rhombohedral ordered Cd0.5Zn0.5Te (R3m) | PET-OMAD-S (machine-learned potential) | bulk modulus K: 42 GPa
AlCoCu2 (P4mm) | EAM (force field) (remark: doubtful: it relaxed to a cell whose proportions differ from the given one's by over 8%) | bulk modulus K: 106 GPa
reidite (ZrSiO4) (I41/a) | PET-OMAD-S (machine-learned potential) | bulk modulus K: 235 GPa; vs observed: ZrSiO4 (zircon, I41/amd): bulk modulus = 227 GPa
cubic K3P (Fm-3m) | PBEsol | bulk modulus K: 17 GPa